Computed values

| Formula | Symmetry | Case | Theory | Remark | Result |
|---|---|---|---|---|---|
| gas-phase reaction Cu(hfac)2(py) → Cu(hfac)2 + pyridine | - | hfac: hexafluoroacetylacetonato, py: pyridine | PBE0-D3(BJ) | - | Cu-N distance to the leaving ligand in the reactant 2.011 Å; total Wiberg-Mayer bond order to the leaving ligand 0.29; relaxed force constant of the bond that breaks 110 N/m; Bader charge on the leaving ligand in the reactant 0.18 e; electronic dissociation energy to unrelaxed fragments 158 kJ/mol |
| free pair of neutral silicon and cesium atoms | - | state: lowest found, energy reference: free atoms | scalar-relativistic LDA | not checked against measurements | interaction energy (1.2 Å apart) 72.99 eV; interaction energy (1.3 Å apart) 50.77 eV; interaction energy (1.4 Å apart) 34.89 eV; interaction energy (1.5 Å apart) 23.71 eV; interaction energy (1.6 Å apart) 15.94 eV; interaction energy (1.8 Å apart) 6.894 eV |
| Ni/Si-terminated NiSi(111) with adsorbed CH3NH2 | - | - | detailed balance with unit sticking on optB88-vdW//rev-vdW-DF2 | the same calculation in rev-vdW-DF2 missed its lab check on binding energies | log10 of the desorption rate constant in s⁻¹ (200 °C) 2.3; log10 of the desorption rate constant in s⁻¹ (300 °C) 4.8; log10 of the desorption rate constant in s⁻¹ (400 °C) 6.5 |
| gas-phase dissociation SnHEt → SnEt + H | - | - | B2GP-PLYP-D3(BJ)//ωB97X-D3(BJ) | not checked against measurements | bond dissociation energy at 0 K 2.52 eV |
| bare a-InGaZnO4 | - | surface In atom (bonded to 3 O, and to C of the adsorbate; 0.5 Å below the adsorbate-free surface's top heavy atom) beside reacted ZnEt2 (split into C2H5Zn (on O) and C2H5 (on In)), adsorbed at an areal density of 0.86/nm² | r2SCAN ΔSCF on r2SCAN+rVV10 geometries | its lab check passed, but had no case like this; one small patch, and a learned potential made the glass; its calibration, in a metal, may not carry over; other products may be lower | core-level In 3d5/2 binding energy (from the vacuum level of the adsorbate-free surface, calibrated to one measured line) 450.18 eV |
| trifluoroacetylacetone (enol) adsorbed on TiN(111), with a full layer of NH in the places of the next N | - | molecularly adsorbed at 1.08 per nm² | vdW-DF2 | not checked against measurements; an idealized termination | adsorption energy (negative if bound) -0.67 eV |
| a-SiO2 with 4.1 surface OH sites per nm² | - | band of the rock of CH3 bonded to N (mixed with the rock of CH3 bonded to C; the lower in wavenumber of 2 such; 4 modes per cell) at the reacting site before the step O-H* + O-Hf(NEtMe)3* → (O)2Hf(NEtMe)2* + HNEtMe (earlier: Hf(NEtMe)4 binds at O-H and loses NEtMe as HNEtMe), 1.5 nm² supercell | rev-vdW-DF2 | such values missed their lab check in r2SCAN+rVV10; one small patch, and a learned potential made the glass | harmonic wavenumber (intensity-weighted mean) 1085 cm-1 |
| elementary step BBB* → B2* + B* on the Si-terminated (011) surface of PtSi (axes b < a < c) | - | - | rev-vdW-DF2 | the surface itself rearranges | B-B distance in the transition state (breaking bond) 2.15 Å; magnitude of the transition state's imaginary frequency (rigid slab) 116 cm-1; net Bader charge on the adsorbate in the transition state -1.68 e; zero-point correction to the forward barrier -0.06 eV |
| a shorted capacitor of polar (Pca21) Hf0.5Zr0.5O2 (111) between Ru(0001) electrodes | - | 6 cation planes thick, ordered alloy, hcp Ru strained to fit the film, abrupt single-domain model, polarization counted from cubic fluorite, with 1/2 H added for each outermost cation at its top interface, polarized away from the top interface, at the interface that the polarization points away from | r2SCAN+rVV10 | not checked against measurements | areal density of contacts from the film's H to the electrode's Ru 4.4 per nm²; shortest length of contacts from the film's H to the electrode's Ru 1.62 Å; mean length of contacts from the film's H to the electrode's Ru 1.62 Å; areal density of contacts from the film's O to the electrode's Ru 8.8 per nm²; shortest length of contacts from the film's O to the electrode's Ru 1.99 Å; mean length of contacts from the film's O to the electrode's Ru 2.19 Å |
| polar Pca2₁ ZrO2 with cation-site fractions of 12.5% Sc and 12.5% Nb | - | zero stress, one Zr24Sc4Nb4O64 special quasirandom structure (SQS) | r2SCAN | not checked against measurements | mean optical permittivity 5.18 |
| amorphous sp²-bonded BN | - | one H2 molecule, at one cell's lowest site, centred 2.99 Å from the nearest atom of the undisturbed glass, closest contact H to B 2.95 Å | r2SCAN on r2SCAN+rVV10 geometries | not checked against measurements; the glass is a bond-switching model; for the intact gas, which may also react with the glass | solution energy (from the free gas, negative if bound) -0.08 eV |
| Ta4N3 | I4/mmm | Cu_N center, chemically ordered alloy, energetically preferred inequivalent site | optB86b-vdW on r2SCAN geometries | not checked against measurements | solution energy (against bulk Cu and N2) 5.72 eV |